Simulation summary

We ran r²SCAN+rVV10 on monoclinic Ag2BaSiSe2S2 (#5) and found that its rms atomic displacement of silver per Cartesian direction at 0 K is 0.056 Å, its rms atomic displacement of barium per Cartesian direction at 0 K is 0.042 Å, its rms atomic displacement of silicon per Cartesian direction at 0 K is 0.049 Å, its rms atomic displacement of selenium per Cartesian direction at 0 K is 0.045 Å and its rms atomic displacement of sulfur per Cartesian direction at 0 K is 0.055 Å.

When monoclinic Bi4Te3Se3 (#8) is calculated with r²SCAN with spin–orbit coupling (remark: The undoped crystal's own electrons and holes change the coefficient by 10 μV/K or more up to 10¹⁸ per cm³ at 300 K, up to 10¹⁹ at 600 K and up to 10²⁰ at 900 K, and the second set's often at heavier doping and lower temperature too. Those values, of which some even have their sign reversed, hang on the gap, and on giving electrons and holes the same relaxation time. r2SCAN usually makes a gap too narrow. HSE06 gives these bands a gap of 0.21 eV), the Seebeck coefficient α (undoped, direction of maximum σ, T = 300 K) is -26 μV K⁻¹ and the Seebeck coeff. (intrinsic, 2nd most conductive direction, 900 K) is -49 μV K⁻¹.